Computed values

Calculations on ReW$_{2}$S$_{4}$Se$_{2}$ (Cm, #8) (under 2 GPa) with vdW-DF2 yield a DOS within ~0.2 eV of E$_{F}$ of 0.543 states/eV per atom.
Calculations on Ga$_{2}$Cd (I4/mmm, #139) with HSE06 (remark: doubtful: it relaxed to a cell whose proportions differ from the given one's by over 8%) yield a DOS within ~0.2 eV of E$_{F}$ of 0.358 states/eV per atom and a mean Fermi speed of 13.25 10⁵ m/s.
With SOGGA11, we obtain for GaTi$_{5}$ (Cmmm, #65) a DOS within ~0.2 eV of E$_{F}$ of 1.380 states/eV per atom.
With PBEsol, we obtain for IrNi2Si4 (R-3m) a DOS within ~0.2 eV of E$_{F}$ of 0.304 states/eV per atom, a Hill shear modulus of 69.77 GPa, an E$_{VRH}$ of 185.3 GPa, a C$_{11}$ of 248.5 GPa, a C$_{12}$ of 175.5 GPa and a C$_{13}$ of 97.20 GPa.
With WC, we obtain for VNiGe (I4/mmm, #139) (with the lattice vectors of TiVGe) a DOS within ~0.2 eV of E$_{F}$ of 1.029 states/eV per atom.
With r²SCAN, we obtain for Au$_{6}$Pd$_{2}$Ru (Immm, #71) (remark: doubtful) a DOS within ~0.2 eV of E$_{F}$ of 0.633 states/eV per atom and a largest local spin magnetic moment μ$_{spin}$ of 2.204 μB.
With PBEsol, we obtain for Sn$_{3}$GaIn$_{2}$Ag$_{2}$ (C222, #21) ((100) in-plane biaxial strain of +2%, no out-of-plane cell relaxation) (remark: doubtful) a DOS within ~0.2 eV of E$_{F}$ of 0.367 states/eV per atom.
With WC, we obtain for ZnHg$_{2}$Te$_{3}$ (P-3m1, #164) a DOS within ~0.2 eV of E$_{F}$ of 0.523 states/eV per atom.
With r²SCAN, we obtain for AlSc$_{2}$ (P6$_{3}$/mmc, #194) a DOS within ~0.2 eV of E$_{F}$ of 1.188 states/eV per atom.
Calculations on Ga$_{2}$Co$_{2}$Yb (I4/mmm, #139) ((001) in-plane biaxial strain of -3%, no out-of-plane cell relaxation) with r²SCAN (remark: doubtful: the average over energy may be far from the value at the Fermi level itself, and can even change the other way) yield a DOS within ~0.2 eV of E$_{F}$ of 1.666 states/eV per atom.
Calculations on Sc$_{4}$SbTe$_{3}$S (Cm, #8) with PBEsol yield a DOS within ~0.2 eV of E$_{F}$ of 0.291 states/eV per atom.
Calculations on Ni$_{2}$OCl$_{2}$ (I4$_{1}$/amd, #141) with PBEsol yield a DOS within ~0.2 eV of E$_{F}$ of 0.416 states/eV per atom.
With LDA, we obtain for LaMnSb2 (P4/nmm) a DOS within ~0.2 eV of E$_{F}$ of 1.010 states/eV per atom and a largest local spin magnetic moment μ$_{spin}$ of 3.025 μB.
Calculations on Pt$_{7}$Co$_{2}$ (P-31m, #162) (with the lattice vectors of Rh$_{2}$Pt$_{7}$) with BLYP yield a DOS within ~0.2 eV of E$_{F}$ of 1.222 states/eV per atom, a degree of spin polarisation around E$_{F}$ of -39.86 % and a largest local spin magnetic moment μ$_{spin}$ of 2.022 μB.
With PBEsol, we obtain for CeLi2Au3 (P4/mmm) a DOS within ~0.2 eV of E$_{F}$ of 1.038 states/eV per atom.
With SCAN+rVV10, we obtain for AlHf$_{2}$Si$_{2}$ (Immm, #71) a DOS within ~0.2 eV of E$_{F}$ of 0.386 states/eV per atom.
Calculations on molybdenum diarsenide (MoAs$_{2}$) (Cmc2$_{1}$, #36) with AM05 yield a DOS within ~0.2 eV of E$_{F}$ of 0.205 states/eV per atom.
Calculations on IrCo5Ag2 (Amm2) (+0.5% uniaxial strain along [001]) with r²SCAN yield a DOS within ~0.2 eV of E$_{F}$ of 0.695 states/eV per atom, a degree of spin polarisation around E$_{F}$ of -64.16 %, a largest local spin magnetic moment μ$_{spin}$ of 2.108 μB, an E$_{strain}$ of 0.145 meV per atom and a uniaxial stress σ (positive in tension) of 0.736 GPa.
With PBEsol, we obtain for Ti$_{2}$ScAs (Cmcm, #63) a DOS within ~0.2 eV of E$_{F}$ of 1.201 states/eV per atom, a degree of spin polarisation around E$_{F}$ of 1.90 %, a Hill shear modulus of 54.85 GPa, an E$_{VRH}$ of 141.9 GPa, a largest local spin magnetic moment μ$_{spin}$ of 0.075 μB and a ν$_{H}$ of 0.293.
Calculations on LaFeC2 (Cc) (on the lattice of CeFeC2) with PBEsol yield a DOS within ~0.2 eV of E$_{F}$ of 0.656 states/eV per atom, a degree of spin polarisation around E$_{F}$ of -45.19 % and a largest local spin magnetic moment μ$_{spin}$ of 0.741 μB.
Calculations on TaPtF$_{6}$ (Fm-3m, #225) with LDA yield a DOS within ~0.2 eV of E$_{F}$ of 0.866 states/eV per atom.
With AM05, we obtain for BiInS$_{2}$ (R-3m, #166) a DOS within ~0.2 eV of E$_{F}$ of 0.139 states/eV per atom.
With r²SCAN, we obtain for Au$_{2}$Pd (C2/m, #12) (-3.6% uniaxial deformation along [010]) a DOS within ~0.2 eV of E$_{F}$ of 0.333 states/eV per atom and a uniaxial stress σ (positive in tension) of -1.870 GPa.
With optB88-vdW+SOC, we obtain for Ga$_{2}$ZnCoSr (P4/mmm, #123) a DOS within ~0.2 eV of E$_{F}$ of 0.735 states/eV per atom.